DFT results

| Formula | Space group | System | expt. | Theory | Remark | Result |
|---|---|---|---|---|---|---|
| Au₂Cu | P3̄m1 | biaxially strained by +1.5% in the (0001) plane | - | SevenNet-l3i5 (machine-learned potential) | - | energy relative to the unstrained cell 3.033 meV/atom; mean in-plane stress, positive in tension 1.955 GPa |
| Cs2LiInBr6 | Fm-3m | at 1.5 GPa | - | PBEsol | - | calculated smallest direct gap 1.661 eV |
| BaPbZr2O6 | Pmm2 | +0.8% uniaxial strain along [001] | - | MACE-MPA-0 (machine-learned potential) | - | energy relative to the unstrained cell 0.434 meV/atom; uniaxial stress, positive in tension 1.087 GPa |
| Pb₃CdS₂Te₂ | P4/mmm | - | - | PBE | - | volume 30.0 Å³ per atom |
| LuBa2Cu3O6 | P4/mmm | -2.4% biaxial strain in the (001) plane | - | r²SCAN | doubtful | energy relative to the unstrained cell 16.98 meV/atom |
| ReVS2Se2 | P3m1 | - | - | PBE | - | density of states within about 0.2 eV of the Fermi level 0.806 states/eV per atom |
| Y2InN3 | P-3m1 | -2% uniaxial strain along [0001] | - | PBE | - | volume 14.0 Å³ per atom |
| Cu₂ZnSnO₄ | P3̄m1 | - | - | LDA | - | spin polarisation near the Fermi level -29.81 %; largest spin moment on one atom 0.146 μB |
| MgCd₄S₅ | I4̄m2 | - | - | PBEsol | - | hole mass (harmonic mean over directions) 0.371 m_e |
| wurtzite CdS | P63mc | -0.8% biaxial strain in the (0001) plane | unstrained CdS (P63mc): density = 4.82 g/cm³ (300 K); unstrained CdS (hexagonal, P63mc): a = 4.136, c = 6.714 Å (300 K) | PBE | - | lattice constant a 4.167 Å; lattice constant c 6.883 Å; density 4.636 g/cm³; mean distance to the nearest neighbour 2.559 Å; shortest distance from S to its first shell of neighbours 2.559 Å; longest distance from S to its first shell of neighbours 2.569 Å |
| Ta₈Nb₂C₅ | C2/m | uniaxial [100] strain of +4.5% | - | PET-OMat-S (machine-learned potential) | - | energy relative to the unstrained cell 20.97 meV/atom; uniaxial stress, positive in tension 7.997 GPa |
| Mg₆O₅S | P2/m | uniaxial [010] strain of -1.5% | - | MACE-MPA-0 (machine-learned potential) | - | volume 10.8 Å³ per atom |